Calculated properties

| crystal | symmetry | system | method | result |
|---|---|---|---|---|
| Ni4 Rh3 | - | (001) surface slab, about 12 Å thick ({100} on the underlying cubic axes) | PBEsol+SOC | electron work function 5.27 eV |
| As3 Ga6 P2 Sb1 | Cm | (010) face, 12.0 Å film | DFT-LDA | ionization energy 5.05 eV |